Calculated properties

We ran DFT-r2SCAN on Ag$_2$Eu in Imma, no. 74 and found that its ρλ along the worst axis is 24.2 ×10⁻¹⁶ Ω m² and its spin polarization P of the electric current is -8 %.
We ran r2SCAN+rVV10 on Ba$_3$Cl$_2$Ir in C2/m, no. 12 and found that its ρλ along the worst axis is 76.3 ×10⁻¹⁶ Ω m².